Cu$_{2}$InGaO$_{4}$ [P$\bar{3}$m1], at a pressure of 6 GPa
functional: DFT-PBEsol
electron effective mass: 0.48 m_e